Task: estimate the r2SCAN result for Sr(ClO2)2 (space group Ccce).
Answer: theoretical E_gap 2.81 eV

Task: estimate the r2SCAN result for hexagonal Gd2O3 (space group P-3m1).
Answer: largest local moment 6.83 Bohr magnetons, saturation magnetization 0.00 T and energy of the lowest non-ferromagnetic order relative to the ferromagnetic state -4.6 meV per magnetic atom

Task: estimate the r²SCAN+rVV10 result for Ni2NaTeO6 (space group P1).
Answer: ΔHf -1.31 eV atom⁻¹

Task: estimate the r2SCAN result for Zr2Co intermetallic (space group I4/mcm) (spin-unpolarized).
Answer: ρ_calc 7.27 g/cm³ and density of states at the Fermi level 1.04 per eV per atom

Task: estimate the r²SCAN+rVV10 result for Cs2TiS6 (space group C2/c).
Answer: ΔHf -1.05 eV atom⁻¹

Task: estimate the PBE result for Li2EuGeS4 (space group I-42m).
Answer: net magnetic moment μ 0.00 μB/atom

Task: estimate the HSEsol result for K2Li3InTe4 (potassium lithium indium telluride) (space group Pmc21).
Answer: theoretical direct band gap 2.36 eV, theoretical SOC-corrected band gap 2.09 eV, ρ_calc 4.02 g/cm³ and energy above the lowest-energy combination of other phases 15 meV/atom

Q: What does r²SCAN+rVV10 give for PaUO4Cl2 (space group P21/m)?
A: The ΔHf is -3.26 eV atom⁻¹.

Q: What does PBE give for Gd2RuAl3 intermetallic (space group P63/mmc)?
A: The cell volume per atom is 19.6 Å^3/atom.

Task: estimate the r²SCAN+rVV10 result for HfZrO2S2 (space group R-3m).
Answer: ΔHf -2.78 eV atom⁻¹

Task: estimate the r²SCAN+U result for FeNbCl6 (iron niobium chloride) (space group P-1).
Answer: theoretical direct band gap 0.26 eV

Task: estimate the r2SCAN result for Cu2MgO4 (copper magnesium oxide) (space group Fd-3m).
Answer: cell volume per atom 10.2 Å^3/atom